BaO₄Zn₃ (P3₁21) by HSE → calculated electronic band gap 3.12 eV
B₂GeIrMg₄ (I4/mcm) by r²SCAN → calculated electronic band gap 0.00 eV
AlCuGa₂H₃NSe₅ (Pmn2₁) by HSE → calculated electronic band gap 0.53 eV
Er3Zr3RuPd2 (P-62m) by r²SCAN (remark: 4f levels left out) → calculated electronic band gap 0.00 eV
half-Heusler GeIrNb by r²SCAN → calculated electronic band gap 0.85 eV
FeRu₃Te₄Zr₄ (P4̄3m) by HSE → calculated electronic band gap 1.68 eV
Al₂As₄CdGe (I4̄) by DD-RSH-CAM with spin-orbit coupling → calculated electronic band gap 1.08 eV
B₈Ca₂₄IrO₂₄Sb₇ (P3̄m1) by r2SCANh → calculated electronic band gap 2.00 eV
Cd₄Cl₁₂CsRb₃ (Pm) by r2SCAN+rVV10 → calculated electronic band gap 2.79 eV
LuN₃O₂P₂ (P2₁/c) by HSEsol → calculated electronic band gap 5.21 eV
Ca₂F₅ILi₂ (P4/nmm) by HSE → calculated electronic band gap 5.16 eV
AgPbZn2(AsO4)3 (C2/c) by HSE → calculated electronic band gap 1.16 eV